Within r²SCAN, orthorhombic HoPtAl (#62) is found to have a formation energy from the elements of -1.27 eV/atom. tetragonal LaAuSb2 (#129) was studied in r²SCAN, where its formation energy from the elements equals -0.87 eV/atom. Within HSEsol, cubic Zn3BeTe4 (#215) is found to have a formation energy from the elements of -0.55 eV/atom. Within r2SCAN+rVV10, monoclinic CuCdGaS3 (#9) is found to have a formation energy from the elements of -0.72 eV/atom. orthorhombic Sc3Cu4Ge4 (#71) was studied in PBEsol, where its formation energy from the elements equals -0.63 eV/atom. orthorhombic barium metasilicate (#62) was studied in r²SCAN, where its formation energy from the elements equals -3.22 eV/atom. When BaSiO3 (P212121) is measured, the formation enthalpy is -1620.5 kJ/mol (298 K). Within r2SCAN+rVV10, antifluorite dipotassium telluride is found to have a formation energy from the elements of -1.21 eV/atom. orthorhombic ZnInAsTe (#24) was studied in r²SCAN, where its formation energy from the elements equals -0.44 eV/atom. Within r2SCAN+rVV10, monoclinic ordered Hg0.4Cd0.4Zn0.2Se (#5) is found to have a formation energy from the elements of -0.54 eV/atom. rhombohedral Pb4Bi (#166) was studied in r²SCAN, where its formation energy from the elements equals 0.05 eV/atom. Within HSE06, tetragonal ordered Cd0.5Zn0.5S (#115) is found to have a formation energy from the elements of -0.86 eV/atom. CaCrP2O7 (P-1) was studied in r2SCAN+U, where its formation energy from the elements equals -2.72 eV/atom. Within HSE06, orthorhombic Al5As3Se2S (#25) is found to have a formation energy from the elements of -0.81 eV/atom. Within r²SCAN, hexagonal SrGa5 (#191) is found to have a formation energy from the elements of -0.26 eV/atom. orthorhombic barium metatitanate was studied in r2SCANh, where its formation energy from the elements equals -3.43 eV/atom. Measurements on BaTiO3 (P4mm) find a formation enthalpy of -1659.8 kJ/mol (298 K). Within r2SCAN+rVV10, orthorhombic Gd3AlO6 (#36) is found to have a formation energy from the elements of -3.69 eV/atom.